Calculated properties

r2SCAN+rVV10 run on MnAl3 (P63/mmc) finished: modulus of rigidity (G) = 66 GPa, Young's modulus (Y) = 162 GPa
r2SCAN, quasi-harmonic to first order run on TaRuSb (F-43m) finished: r²SCAN orientation-averaged coefficient of linear thermal expansion at 300 K = 5.7 ×10⁻⁶ K⁻¹, mean linear CTE (300–1000 K, r2SCAN) = 6.0 ×10⁻⁶ K⁻¹, thermodynamic Gruneisen parameter γth at T = 300 K from the r2SCAN meta-GGA = 1.63, αV BT (300 K, r²SCAN) = 3.27 MPa/K